Q: What does LDA give for a neutral Mg vacancy (site 2 of 3) in CaMg5Sc4 (P4/mmm) (40-atom cell, from the pure elements) (remark: doubtful: it includes the strain energy of another functional's geometry)?
A: The E_f is 1.65 eV.

Task: estimate the r2SCAN+rVV10 result for Cr substituting for Mn in MnPtSe4 (C2/m) (1 in 6) (remark: not the ground state; doubtful: the moment doesn't fit the electron count, so bands are partly filled on this k-mesh).
Answer: total spin moment ms of the cell 17.74 μB and highest spin moment of any atom 3.449 μB

Q: What does LDA give for Bi substituting for Te (next to 1 Cd and 3 Hg) in Cd3HgS2Te2 (R3m) (1 in 8) (remark: doubtful: the moment doesn't fit the electron count, so bands are partly filled on this k-mesh)?
A: The total spin moment ms of the cell is 0.651 μB and the highest spin moment of any atom is 0.243 μB.

Task: estimate the PET-OMat-S (machine-learned potential) result for rhombohedral Ag2AuPt (No. 166).
Answer: minimum optical phonon frequency ω_min at the Γ point (imaginary modes negative) 36.99 cm-1

Task: estimate the rev-vdW-DF2 result for a 2D form of rhombohedral InSb2Te4 (No. 166) (1 layer) (remark: doubtful: two programs disagree under rev-vdW-DF2).
Answer: cleavage energy 0.45 J/m2

Q: What does r²SCAN give for a (100)-oriented surface of orthorhombic Cd5S2Se3 (No. 44) (8.5 Å film)?
A: The ionisation energy is 6.10 eV.

Q: What does SCAN+rVV10 give for triclinic PbSnSi8Ge8C2 (No. 1) (remark: doubtful: it includes the strain energy of another functional's geometry)?
A: The formation energy is 0.24 eV/atom.

Task: estimate the LDA result for the (11-20) surface of CuGePSe (R3m) (9.6 Å film).
Answer: ionisation energy 4.94 eV

Q: What does GGA-PBEsol give for BeHgS2 (R3m)?
A: The volume is 19.3 A^3/atom.

Q: What does rev-vdW-DF2 give for a 2D form of monoclinic Ti2ZrSe6 (No. 12) (2 layers)?
A: The near-Fermi-level density of states (DOS, window half-width ≈ 0.2 eV) is 0.228 states/eV per atom.

Q: What does r2SCAN+D3(BJ) give for a (111)-oriented surface of cubic In2Hf6S (No. 225) (21.0 Å film)?
A: The computed band gap Eg is 0.00 eV.

Q: What does GGA-PBEsol give for the (100) surface of CaAu2Zn5 (Immm) (9.5 Å film)?
A: The work function is 3.85 eV.